DFT results

NbMo5 [Cmmm], (001) surface by RPBE → adsorption energy of whole N2 in RPBE -1.30 eV
Ti3Si2 [P4/mbm], (001) surface by RPBE → adsorption energy of whole N2 in RPBE -3.01 eV
Sr2Cd3Ga [Cm], (20-1) surface by RPBE → adsorption energy of whole N2 in RPBE -0.13 eV
Mn3Co3Ga2 [Pmmm], (001) surface by RPBE → adsorption energy of whole N2 in RPBE -0.55 eV
Na<sub>2</sub>AgIn<sub>3</sub> (10-1) surface [Cm] by RPBE → adsorption energy of whole N2 in RPBE -0.07 eV
Y<sub>5</sub>Ge<sub>3</sub> (0001) surface [P6<sub>3</sub>/mcm] by RPBE → adsorption energy of whole N2 in RPBE -1.20 eV
ScTiGe4 [Amm2], (001) surface by RPBE → adsorption energy of whole N2 in RPBE -0.24 eV
Ca<sub>2</sub>InN (001) surface [Cmcm] by RPBE → adsorption energy of whole N2 in RPBE -0.12 eV